Computed values

PBE run on Cd4SSeTe2 in No. 156 finished: wavenumber of the lowest-lying optical phonon at the Brillouin zone centre (negative if imaginary) = 26.89 cm^-1
SevenNet-l3i5 (machine-learned potential) run on MgCdZn2Se4 in Amm2 finished: wavenumber of the lowest-lying optical phonon at the Brillouin zone centre (negative if imaginary) = 22.31 cm^-1
PBE run on Te-I, ε_biax = +1% in the (0001) plane, all other strains zero finished: wavenumber of the lowest-lying optical phonon at the Brillouin zone centre (negative if imaginary) = 80.92 cm^-1
PBEsol run on SnSi2GeO8 in No. 5, +3.6% [010] uniaxial strain finished: wavenumber of the lowest-lying optical phonon at the Brillouin zone centre (negative if imaginary) = 61.06 cm^-1